{"compound": "ordered Al0.5In0.5GaS3", "space_group": "R3", "system": "-1.5% [11-20] uniaxial strain", "method": "PBE+D3", "remark": "doubtful", "hole mass (harmonic mean over directions) [m_e]": 0.634}
{"compound": "lanthanum niobate", "space_group": "Pmc21", "method": "r2SCAN meta-GGA", "hole mass (harmonic mean over directions) [m_e]": 1.311}
{"compound": "Li7TaO6", "space_group": "R3", "system": "+0.75% uniaxial strain along [1-100]", "method": "DFT (PBEsol)", "hole mass (harmonic mean over directions) [m_e]": 1.143, "energy relative to the unstrained cell [meV/atom]": 0.146, "uniaxial stress, positive in tension [GPa]": 0.932}
{"compound": "ordered Mg0.25Cd0.5Hg0.25Te", "space_group": "Cm", "system": "under uniaxial strain of +2.4% in the [001] direction, other dimensions fixed", "method": "PBE+D3(BJ)", "hole mass (harmonic mean over directions) [m_e]": 0.172}
{"compound": "InAl5N6", "space_group": "Cm", "system": "-1% uniaxial strain along [100]", "method": "PBEsol+D3(BJ)", "hole mass (harmonic mean over directions) [m_e]": 0.868}
{"compound": "Ga2Al3As5", "space_group": "I-4m2", "method": "DFT (PBE)", "hole mass (harmonic mean over directions) [m_e]": 0.157}
{"compound": "SiC", "space_group": "P-6m2", "system": "-2% uniaxial strain along [1-100]", "method": "rev-vdW-DF2", "hole mass (harmonic mean over directions) [m_e]": 0.735, "energy relative to the unstrained cell [meV/atom]": 8.076, "uniaxial stress, positive in tension [GPa]": -9.276, "lab value": "SiC (6H, P63mc): hole mass 1 m_e (p-type, Hall measurements)"}
{"compound": "ordered W0.25Mo0.75S2", "space_group": "P-6m2", "system": "+0.75% [11-20] uniaxial strain", "method": "PBE+D3(BJ)", "hole mass (harmonic mean over directions) [m_e]": 0.706, "energy relative to the unstrained cell [meV/atom]": 0.589, "uniaxial stress, positive in tension [GPa]": 1.620}
{"compound": "cuprous sulfide", "space_group": "Pn-3m", "method": "GLLB-SC", "remark": "doubtful", "hole mass (harmonic mean over directions) [m_e]": 0.813, "lab value": "Cu2S (γ): hole mass 0.58 m_e (single crystal, 300 K, thermoelectric power)"}
{"compound": "Mo4SSe7", "space_group": "Pm", "system": "+2% uniaxial strain along [100], other dimensions held", "method": "GFN1-xTB (tight binding)", "remark": "doubtful: it relaxed to a cell whose proportions differ from the given one's by over 8%", "hole mass (harmonic mean over directions) [m_e]": 1.252, "energy relative to the unstrained cell [meV/atom]": 3.067, "uniaxial stress, positive in tension [GPa]": 2.399}
{"compound": "potassium hexafluorotitanate(IV)", "space_group": "P-3m1", "method": "r2SCAN meta-GGA", "remark": "doubtful", "hole mass (harmonic mean over directions) [m_e]": 5.740}
{"compound": "Pb2TiSnO6", "space_group": "Amm2", "method": "DFT (PBE)", "remark": "doubtful", "hole mass (harmonic mean over directions) [m_e]": 0.700}
{"compound": "TiGeN2O", "space_group": "Cc", "system": "[001]–[100] shear strain: +1.5%", "method": "GLLB-SC", "hole mass (harmonic mean over directions) [m_e]": 2.551}
{"compound": "ordered K0.5Na0.5Cl", "space_group": "P-3m1", "method": "DFT (PBEsol)", "hole mass (harmonic mean over directions) [m_e]": 1.480}
{"compound": "Ca2AuN", "space_group": "Fm-3m", "system": "at 5 GPa", "method": "DFT (PBE)", "remark": "doubtful: the gap is so narrow that the bands may be inverted", "hole mass (harmonic mean over directions) [m_e]": 0.221}
{"compound": "CsNbWO6", "space_group": "Imma", "system": "ε_biax = +4.5% in the (100) plane, all other strains zero", "method": "DFT (PBEsol)", "remark": "doubtful", "hole mass (harmonic mean over directions) [m_e]": 1.764}
{"compound": "BaPbZr2O6", "space_group": "Pmm2", "method": "rSCAN", "remark": "doubtful", "hole mass (harmonic mean over directions) [m_e]": 1.711}
{"compound": "SrSnO2", "space_group": "P4mm", "method": "rev-vdW-DF2", "remark": "doubtful", "hole mass (harmonic mean over directions) [m_e]": 0.680}
{"compound": "Ga6TeSe2S3", "system": "atomically thin sheet, +1.6% uniaxial strain along the shortest lattice vector, other dimensions fixed", "method": "DFT (PBEsol)", "remark": "doubtful", "hole mass (harmonic mean over directions) [m_e]": 0.283}
{"compound": "ordered W0.25Mo0.75Se0.5Te1.5", "space_group": "P3m1", "system": "ε_biax = -1.2% in the (0001) plane", "method": "rVV10", "hole mass (harmonic mean over directions) [m_e]": 0.760, "energy relative to the unstrained cell [meV/atom]": 3.326, "mean in-plane stress, positive in tension [GPa]": -1.829}
{"compound": "Pt3ZnO6", "space_group": "Cmmm", "method": "r2SCAN meta-GGA", "remark": "doubtful", "hole mass (harmonic mean over directions) [m_e]": 0.832}
{"compound": "LuAl2GaO6", "space_group": "R3", "method": "DFT (PBEsol)", "remark": "doubtful", "hole mass (harmonic mean over directions) [m_e]": 2.013}
{"compound": "lanthanum tantalate", "space_group": "P4/mmm", "system": "using the LuTaO4 cell parameters", "method": "LDA (VWN)", "remark": "doubtful", "hole mass (harmonic mean over directions) [m_e]": 1.009}
{"compound": "ordered In0.5Ga0.5Se", "space_group": "P-6m2", "system": "using the InGaS2 cell parameters", "method": "PBE+D3(BJ)", "hole mass (harmonic mean over directions) [m_e]": 0.295}